DFT results

Calculations on HgCd<sub>5</sub>S<sub>6</sub> in P3m1 (+1.12% shear strain between [0001] and [11-20]) with DFT-PBEsol yield an electron effective mass of 0.09 electron masses. With DFT (LDA), we obtain for Re<sub>2</sub>AuAgO<sub>8</sub> in I-4 an electron effective mass of 0.77 electron masses. With DFT-PBEsol, we obtain for ZrSnBa<sub>2</sub>O<sub>6</sub> in P4/mmm an electron effective mass of 0.39 electron masses. With DFT-PBEsol, we obtain for NaSbSeTe in P3m1 an electron effective mass of 0.11 electron masses. With PBE+D3(BJ)-ATM, we obtain for Hf<sub>2</sub>SrBaO<sub>6</sub> in P4/mmm (+1% uniaxial strain along [010]) an electron effective mass of 0.48 electron masses. With SCAN, we obtain for Ca2Mg4AsBi3 in Cm (-1.2% uniaxial strain along [001]) an electron effective mass of 0.07 electron masses. With DFT-PBEsol, we obtain for ordered InGa0.5Al0.5O3 in R3 an electron effective mass of 0.22 electron masses. With DFT-PBE, we obtain for 3C-silicon carbide an electron effective mass of 0.29 electron masses. When it is measured, the electron mass is 0.345 m_e (cubic, average mass at X valley). With r2SCAN+rVV10, we obtain for In6Se5S in Cm an electron effective mass of 0.11 electron masses. Calculations on AlGa<sub>2</sub>InO<sub>6</sub> in R3 (+1.5% uniaxial strain along [0001]) with DFT-r2SCAN yield an electron effective mass of 0.27 electron masses. With DFT-PBEsol, we obtain for Al<sub>2</sub>BiLaO<sub>6</sub> in P4/nbm an electron effective mass of 0.58 electron masses. Calculations on Al<sub>2</sub>In<sub>5</sub>N<sub>7</sub> in C2 with rev-vdW-DF2 yield an electron effective mass of 0.08 electron masses. With rev-vdW-DF2, we obtain for SnHfS<sub>4</sub> in P-3m1 (-1.6% uniaxial strain along [11-20]) (remark: doubtful) an electron effective mass of 0.44 electron masses. Calculations on AlGa<sub>2</sub>In<sub>3</sub>N<sub>6</sub> in Cm with DFT-PBEsol yield an electron effective mass of 0.10 electron masses. With DFT-PBE, we obtain for GeSiN<sub>2</sub>O in Cc (+1.5% biaxial strain in the (100) plane, other dimensions held) an electron effective mass of 0.41 electron masses. Calculations on Al<sub>4</sub>P<sub>2</sub>AsSb in Pmm2 with DFT (LDA) yield an electron effective mass of 0.27 electron masses.